Simulation summary

Ca3Zn3Bi2SbH3 in No. 146 by r²SCAN -> atomic volume 20.3 Å³/atom